First-principles data

Within DFT-r2SCAN, CoPt2 [No. 8] is found to have a ρ × λ (worst axis) of 18.0 ×10⁻¹⁶ Ω m² and a current spin polarisation P of 45 %.
BaMg4Sn2 [No. 136] was studied in DFT-r2SCAN, where its principal component of the electric field gradient at the barium site equals -2.67 ×10²¹ V/m², its barium electric field gradient (EFG) asymmetry parameter equals 0.35, its magnitude of C_Q(Ba) equals 15.3 MHz, its position of the highest-frequency peak in the barium NQR spectrum equals 7.79 MHz, its principal component of the electric field gradient at the magnesium site equals 0.66 ×10²¹ V/m² and its magnesium electric field gradient (EFG) asymmetry parameter equals 0.29.
AgF6LiSi [No. 163] was studied in r2SCAN shifted to the HSE06 gap, where its RI (long-wavelength limit) equals 1.43, its high-frequency relative permittivity equals 2.03, its index of refraction n for 589 nm light equals 1.43, its Δn (long-wavelength limit) equals 0.002, its optical birefringence at 589 nm equals 0.002 and its Abbe number (ν_d) equals 100.
Within DFT-r2SCAN, KCO2N5 [P21/c] is found to have a single-crystal elastic constant C11 of 23.0 GPa, a single-crystal elastic constant C12 of 15.1 GPa, a single-crystal elastic constant C13 of 15.6 GPa, a single-crystal elastic constant C22 of 22.8 GPa, a single-crystal elastic constant C23 of 9.2 GPa and a single-crystal elastic constant C33 of 22.6 GPa.
Within DFT-r2SCAN, K4TcO4 [C2/m] is found to have an electron effective mass along b of 6.1 m_e and an electron effective mass in a direction tilted 6 degrees from the a axis of 33 m_e.
Within DFT-HSE06, LiLaNp2O8 [Cmmm] is found to have a computed E_g of 3.36 eV.
MoSb2Se [P21/c] was studied in DFT-r2SCAN, where its per-atom electron population of the occupied Mo(4d) states equals 5.3, its band center ε_4d − E_F of occupied Mo states equals -3.10 eV, its per-atom electron population of the occupied Sb(5s) states equals 1.7, its band center ε_5s − E_F of occupied Sb states equals -9.65 eV, its per-atom electron population of the occupied Sb(5p) states equals 3.2 and its band center ε_5p − E_F of occupied Sb states equals -3.35 eV.
CaGe2IrLa [No. 12] was studied in DFT-r2SCAN, where its unscreened intraband plasma energy equals 3.07 eV, its minimum Drude plasma frequency over polarization directions equals 1.65 eV, its lowest plasmon frequency equals 14.34 eV, its absorptance averaged over the solar spectrum in the opaque limit equals 51 %, its luminous transmittance T_lum for a 10 nm thin film equals 30 % and its hyperbolic window width equals 0.00 eV.
Within r2SCAN+rVV10, C4H4BrCu3N6 [No. 2] is found to have a formation energy relative to the convex hull of 212 meV per atom, a cohesive energy of 4.60 eV atom⁻¹ and a ρ of 3.19 g/cc.
Within DFT-r2SCAN, Ge7Hf10 [No. 162] is found to have a per-atom electron population of the occupied Hf(5d) states of 3.1, a band center ε_5d − E_F of occupied Hf states of -2.14 eV, a per-atom electron population of the occupied Ge(4s) states of 1.3, a band center ε_4s − E_F of occupied Ge states of -9.12 eV, a per-atom electron population of the occupied Ge(4p) states of 3.0 and a band center ε_4p − E_F of occupied Ge states of -3.06 eV.
Within r2SCAN + SOC, YScN2 [P4/mmm] is found to have a spin-orbit splitting energy Δ_0 of the valence band of 0.063 eV, a spin-orbit-induced spin splitting in the valence band of 0.00 meV, an α (VB spin splitting) of 0.00 eV Å, a magnitude of the conduction-band spin splitting of 0.00 meV and a k-linear conduction-band spin-splitting coefficient of 0.00 eV Å.
Al5Pt4Sr2 [No. 69] was studied in DFT-r2SCAN, where its avg. Bader vol. (Sr) equals 20.2 Å³, its avg. Bader vol. (Pt) equals 36.1 Å³ and its avg. Bader vol. (Al) equals 8.9 Å³.
Within r2SCAN+rVV10 shifted to the HSE06 gap, CeNpRb2S4 [No. 10] is found to have a RI (λ = 589 nm, ⊥ ab plane) of 2.11, a 589 nm refractive index along an indicatrix axis inclined at 23° to b of 2.41 and a n(589 nm) at 23° from the a axis of 2.49.
CoNbSe3Tl [No. 11] was studied in DFT-r2SCAN, where its electron effective mass along b equals 0.35 m_e, its electron eff. mass (10° off the (100) normal) equals 1.9 m_e and its m_e* (10° from [001]) equals 4.1 m_e.
silicon dioxide [No. 182] was studied in DFT-r2SCAN, where its splitting of the top two valence bands equals 0.00 eV.
V3W2Mo3 [Immm] was studied in DFT-r2SCAN, where its avg. Bader vol. (V) equals 11.1 Å³, its avg. Bader vol. (W) equals 17.7 Å³ and its avg. Bader vol. (Mo) equals 16.5 Å³.
Ba2HfO6Ta [No. 225] was studied in DFT-r2SCAN (remark: metallic, and in good metals electrons carry most of the heat), where its electronic contribution to the thermal conductivity at 300 K (Wiedemann–Franz law) equals 43 W/(m·K), its bulk modulus divided by modulus of rigidity equals 1.84, its longitudinal acoustic velocity equals 6.05 km/s, its shear wave velocity equals 3.40 km/s, its average speed of sound equals 3.78 km/s, its T_D equals 466 K and its lower limit of lattice thermal conductivity equals 1.2 W/(m·K).
Within DFT-r2SCAN, CaLaPd [P21/c] is found to have a mean net atomic charge of Ca from Bader analysis of 1.19 e, a mean net atomic charge of La from Bader analysis of 0.62 e and a mean net atomic charge of Pd from Bader analysis of -1.81 e.
Within r2SCAN+rVV10, Cs2Po2Zn [No. 72] is found to have a magnitude of C_Q(Zn) of 2.29 MHz, a position of the highest-frequency peak in the zinc NQR spectrum of 0.633 MHz, a principal component of the electric field gradient at the polonium site of -49.0 ×10²¹ V/m² and a polonium electric field gradient (EFG) asymmetry parameter of 0.22.
In the lab, FeF3 (R-3c) shows an ordered moment of 4.45 μB (rhombohedral, for Fe, neutron diffraction). rhombohedral FeF3 [R-3c] was studied in r2SCAN+U, where its largest sphere-integrated spin magnetic moment equals 4.08 μ_B, its mean spin splitting ⟨ΔE_s⟩ of the filled bands (topmost 1 eV) equals 0.014 eV, its splitting between spin-up and spin-down bands averaged over the bottom 1 eV of empty states equals 0.003 eV and its energy difference E_non-AM − E_AM between the most stable non-altermagnetic and altermagnetic orders equals 41 meV per magnetic atom.
AlCoMnNi [No. 216] was studied in DFT-r2SCAN, where its absorptive part of the interband relative permittivity at 0.5 eV equals 5.6, its absorptive part of the interband relative permittivity at 0.75 eV equals 4.1, its absorptive part of the interband relative permittivity at 1 eV equals 4.9, its absorptive part of the interband relative permittivity at 1.25 eV equals 7.6, its absorptive part of the interband relative permittivity at 1.5 eV equals 9.6 and its absorptive part of the interband relative permittivity at 2 eV equals 21.
C4H8AsOPS2 [No. 2] was studied in r2SCAN+rVV10, where its electron density-of-states effective mass equals 2.7 m_e, its effective density of states for electrons at T = 300 K equals 1.1e+20 cm^-3, its spacing of the two lowest CBs equals 0.01 eV, its effective mass (holes) equals 4.7 m_e, its DOS effective mass m*_DOS (holes) equals 6.2 m_e and its VB effective density of states at 300 K equals 3.8e+20 cm^-3.
Within DFT-r2SCAN, Cr(SH)S [Pnma] is found to have a hole effective mass along [010] of 0.75 m_e, a hole mass along the a-axis of 1.2 m_e and a hole effective mass along the c axis of 1.6 m_e.
CaPO3F·2H2O [No. 2] was studied in r2SCAN+rVV10, where its per-atom electron population of the occupied H(1s) states equals 0.4, its barycentre of the filled part of the H 1s band referenced to the valence band edge E_v equals -6.63 eV, its per-atom electron population of the occupied P(3p) states equals 1.0, its barycentre of the filled part of the P 3p band referenced to the valence band edge E_v equals -4.61 eV, its per-atom electron population of the occupied O(2p) states equals 5.1 and its barycentre of the filled part of the O 2p band referenced to the valence band edge E_v equals -2.64 eV.
Within DFT-r2SCAN, Al2Ca3Ge3 [No. 63] is found to have a per-atom electron population of the occupied Al(3p) states of 2.2, a band center ε_3p − E_F of occupied Al states of -4.28 eV, a per-atom electron population of the occupied Ge(4s) states of 1.5, a band center ε_4s − E_F of occupied Ge states of -8.43 eV, a per-atom electron population of the occupied Ge(4p) states of 3.6 and a band center ε_4p − E_F of occupied Ge states of -2.55 eV.
Ni9Sc5Si7 [No. 174] was studied in DFT-r2SCAN, where its absorptive part of the interband relative permittivity at 3 eV equals 14 and its absorptive part of the interband relative permittivity at 5 eV equals 7.9.
Ag6GaZn6 [No. 191] was studied in DFT-r2SCAN, where its mean atomic volume equals 16.2 A^3/atom.
Bi2KO5Rb3 [No. 8] was studied in DFT-HSE06, where its computed E_g equals 4.05 eV.
Br2HLa [No. 194] was studied in r2SCAN+rVV10, where its bulk modulus B equals 26 GPa.
Within r2SCAN+rVV10, copper germanate [No. 12] is found to have an in-plane electron effective mass of 3.1 m_e, an electron density-of-states effective mass of 7.9 m_e, an effective density of states for electrons at T = 300 K of 5.6e+20 cm^-3, an energy offset of the next same-spin conduction band of 0.00 eV, an effective mass (holes) of 4.9 m_e and an effective mass of holes within the layers of 3.4 m_e.
Ca8BiSb5 [I-4] was studied in r2SCAN+rVV10, where its ρ × λ (worst axis) equals 37.8 ×10⁻¹⁶ Ω m².
Within r2SCAN+rVV10 shifted to the HSE06 gap, Cs2LiInAs2 [Ibam] is found to have a RI (long-wavelength limit) of 2.70, a high-frequency relative permittivity of 7.28, an index of refraction n for 589 nm light of 3.22, a Δn (long-wavelength limit) of 0.183, an optical birefringence at 589 nm of 0.433 and an absorption threshold for vertical transitions at α = 1 μm⁻¹ of 1.95 eV.